Simulation summary

Al(111) without adsorbates, recoil ejection of Al from the surface, kick 50° from the outward normal at a random open azimuth to the Al atom, which has 9 Al-Al bonds to the surface and is outermost, 0.83 nm² cell at 0 K, one trajectory after a recoil of 6.658 eV | r²SCAN molecular dynamics | rise of the Al (at 81.51 fs) 3.52 Å | rise of the Al (at 98.33 fs) 4.01 Å | rise of the Al (at 119.93 fs) 4.53 Å | rise of the Al (at 143.37 fs) 5.00 Å